{"formula": "SiMe3(N(CC(F)(F)F)CC(F)(F)F), 225 °C", "xc": "B3LYP-D3(BJ) energies with OrbMol vibrations in transition-state theory", "log10 of the selectivity toward oxide": 6.36}
{"formula": "PrAg2Ge2", "sg": "I4/mmm", "xc": "r2SCAN", "mean atomic volume [Å³/atom]": 21}
{"formula": "beta-Zn3(BO3)(PO4)", "xc": "HSE06", "calculated lowest direct bandgap [eV]": 5.29}
{"formula": "Li2Ac3Rh7", "sg": "Cm", "case": "(11-2) surface", "xc": "r2SCAN", "surface energy per unit area [J m⁻²]": 1.2}
{"formula": "AcPt2Pb2", "sg": "P2_1/m", "case": "(110) surface plane", "xc": "r2SCAN", "surface energy per unit area [J m⁻²]": 0.7}
{"formula": "W2SiB", "sg": "Cmcm", "xc": "r2SCAN", "mean atomic volume [Å³/atom]": 12}
{"formula": "SrGdPt2", "sg": "Pmmn", "case": "species: H2 O2", "xc": "r2SCAN", "energy released on H2 uptake [eV per molecule]": 1.30, "H2 mass uptake (step 1) [%]": 0.11, "energy released on O2 uptake [eV per molecule]": 10.53, "O2 mass uptake (step 1) [%]": 0.8}
{"formula": "Pr4Zn2P2O5", "sg": "R-3m", "xc": "r2SCAN", "formation energy per atom [eV atom⁻¹]": -2.6}